Computed values

Q: What does DFT (r2SCAN) give for the lithium samarium sulfide LiSmS2 (space group R-3m) (+2.25% shear, axes [0001] and [11-20])?
A: The density of states within about 0.2 eV of the Fermi energy is 0.587 states/eV per atom, the average Fermi velocity is 0.740 10⁵ m/s, the spin polarization near the Fermi level is 100 % and the maximum spin magnetic moment on a single atom is 4.946 μB.

Task: estimate the DFT (r2SCAN) result for Mo3Cr (space group Pm-3n).
Answer: density of states within about 0.2 eV of the Fermi energy 0.568 states/eV per atom, modulus of rigidity (Hill average) 109.0 GPa, polycrystalline Young's modulus (Hill) 288.4 GPa, elastic modulus C11 531.6 GPa, elastic modulus C12 141.9 GPa and elastic modulus C44 72.33 GPa

Q: What does hybrid DFT (HSE06) give for TaIrCoNi intermetallic (space group I-4m2) (in the TaIrPtNi lattice)?
A: The density of states within about 0.2 eV of the Fermi energy is 0.328 states/eV per atom, the spin polarization near the Fermi level is -54.07 % and the maximum spin magnetic moment on a single atom is 1.970 μB.

Task: estimate the DFT (r2SCAN) result for W2MoRu intermetallic (space group Fm-3m) (in the Nb2MoRu lattice).
Answer: density of states within about 0.2 eV of the Fermi energy 1.154 states/eV per atom and average Fermi velocity 3.781 10⁵ m/s

Task: estimate the r²SCAN+SOC result for Lu4N2SSn (space group P-6m2) (in the Sc4SnN2S lattice).
Answer: density of states within about 0.2 eV of the Fermi energy 0.238 states/eV per atom

Q: What does DFT (r2SCAN) give for ScPtCuIn intermetallic (space group F-43m) (in the ScPtPdIn lattice)?
A: The density of states within about 0.2 eV of the Fermi energy is 0.493 states/eV per atom, the average Fermi velocity is 5.963 10⁵ m/s, the directionally averaged bare plasma frequency is 5.267 eV and the directionally averaged resistivity–mean free path product is 11.28 10⁻¹⁶ Ω m².

Task: estimate the rSCAN result for ZrS (space group P4/nmm) (+1.6% biaxial strain in the (110) plane, other dimensions held).
Answer: density of states within about 0.2 eV of the Fermi energy 0.674 states/eV per atom, E_strained − E_unstrained 8.103 meV/atom and average in-plane stress (tensile positive) 4.333 GPa

Task: estimate the TM result for A15 Mo3Pt (space group Pm-3n).
Answer: density of states within about 0.2 eV of the Fermi energy 1.035 states/eV per atom

Task: estimate the rev-vdW-DF2 result for ordered Hf0.5Ti0.5Nb4 (space group Cmmm) (biaxially strained by +4.5% in the (010) plane).
Answer: density of states within about 0.2 eV of the Fermi energy 1.489 states/eV per atom, E_strained − E_unstrained 20.34 meV/atom and average in-plane stress (tensile positive) 4.340 GPa

Task: estimate the DFT (PBEsol) result for MoRuNi2 (space group I-4m2).
Answer: density of states within about 0.2 eV of the Fermi energy 1.010 states/eV per atom, average Fermi velocity 2.653 10⁵ m/s, modulus of rigidity (Hill average) 112.3 GPa, polycrystalline Young's modulus (Hill) 297.2 GPa, elastic modulus C11 356.5 GPa and elastic modulus C12 243.3 GPa

Task: estimate the BEEF-vdW result for YTiIr2Al intermetallic (space group I-4m2).
Answer: density of states within about 0.2 eV of the Fermi energy 0.755 states/eV per atom

Q: What does r²SCAN+rVV10 give for S2Sn3Te4 (space group P3m1) (in the Zr3S2Te4 lattice)?
A: The density of states within about 0.2 eV of the Fermi energy is 0.289 states/eV per atom.